First-principles data

Q: What does r²SCAN+D3(BJ) give for AlGa2As2P in #8 (remark: doubtful: it includes the strain energy of another functional's geometry)?
A: The energy of formation is -0.51 eV/atom.

As measured, Al2O3 (phase not stated) has a band gap of 8.8 eV (direct).
Q: What does HSE give for the aluminum oxide Al2O3 in #160?
A: The calculated band gap is 6.06 eV.

Q: What does GGA-PBEsol give for CsK2Co3Se6 in C2/m?
A: The volume is 21.3 Å³/atom.

Q: What does SG4 give for WAl in P-6m2?
A: The volume is 15.3 Å³/atom.

Task: estimate the r²SCAN result for ordered MgS0.25Te0.75 in #38.
Answer: calculated smallest direct gap 2.237 eV

Task: estimate the GGA-PBEsol result for the tungsten titanium oxide WTi2O6 in #5.
Answer: density of states within about 0.4 eV of the Fermi level 0.509 states/eV per atom, spin polarisation near the Fermi level 8.81 %, shear modulus (Hill average) 9.01 GPa, Young's modulus (Hill average) 25.93 GPa, largest spin moment on one atom 0.306 μB and Poisson's ratio (Hill average) 0.439

Task: estimate the PET-MAD-S 1.6 (machine-learned potential) result for Ga2TeS in R3m (remark: doubtful: it relaxed to a cell whose proportions differ from the given one's by over 8%).
Answer: elastic constant C44 9.19 GPa, Poisson's ratio (Hill average) 0.341, longitudinal speed of sound in a polycrystal 2.989 km/s, transverse speed of sound in a polycrystal 1.467 km/s and elastic Debye temperature 172.7 K

Q: What does WC give for RbSrMg4 intermetallic in #216?
A: The energy of formation is 0.02 eV/atom.